DFT results

With r2SCAN+rVV10, we obtain for Cs3CrSe2S2 (Fmm2) a volume of 36.1 Å³/atom.